First-principles data

An In atom (bonded to 5 O and 1 H; to 6 O without the defect; 2.32 Å from the defect) at an O vacancy holding two H (charge 0; as two H on metals; the missing O was bonded to 3 In; nearest metals In at 2.0 Å, In at 2.3 Å, In at 2.5 Å, Zn at 2.9 Å and In at 3.4 Å) in non-crystalline In-Zn oxide of metal composition In:Zn = 5:1 was studied in LAK on r²SCAN geometries (remark: such values missed their lab check, which had only other elements; a learned potential made the glass), where its C_Q(¹¹⁵In) equals -297 MHz. Within r²SCAN, an In atom (bonded to 5 O; 3.66 Å from the defect) at two interstitial H from a split H2 (charge 0; as one H on metal and a hydroxyl; the metals nearest to either H are Zn at 1.6 Å, Zn at 1.7 Å, In at 2.6 Å, Zn at 2.6 Å and In at 2.6 Å) in non-crystalline In-Zn oxide of metal composition In:Zn = 2:1 (remark: such values missed their lab check, which had only other elements; a learned potential made the glass) is found to have a C_Q(¹¹⁵In) of -182 MHz and a η$_Q$ of 0.52. An In atom (bonded to 5 O; to 6 O without the defect; 2.55 Å from the defect) at an O vacancy with one H 2.6 Å away (charge -1; as H on metal; the missing O was bonded to 3 In and 1 Zn; the metals nearest to the vacant site are Ga at 1.7 Å, In at 1.7 Å, In at 2.5 Å, In at 2.9 Å and Zn at 3.2 Å) in amorphous indium gallium zinc oxide with an atomic ratio of In:Ga:Zn = 4:1:1 was studied in r²SCAN (remark: such values missed their lab check, which had only other elements; a learned potential made the glass; metals trap two of the electrons, and in HSE06 such forms are almost never as stable as charge +1), where its C_Q(¹¹⁵In) equals 401 MHz and its η$_Q$ equals 0.48. Within HSE06 on r²SCAN geometries, an In atom (bonded to 5 O; to 6 O without the defect; 2.81 Å from the defect) at an O vacancy holding one H (charge -1; as H on metal; the missing O was bonded to 1 In, 2 Ga and 1 Zn; nearest metals Ga at 1.6 Å, Ga at 1.8 Å, Zn at 2.5 Å, In at 2.8 Å and Ga at 3.3 Å) in amorphous indium gallium zinc oxide with an atomic ratio of In:Ga:Zn = 2:3:1 (remark: such values missed their lab check, which had only other elements; a learned potential made the glass; metals trap two of the electrons, and in HSE06 such forms are almost never as stable as charge +1) is found to have a C_Q(¹¹⁵In) of 241 MHz.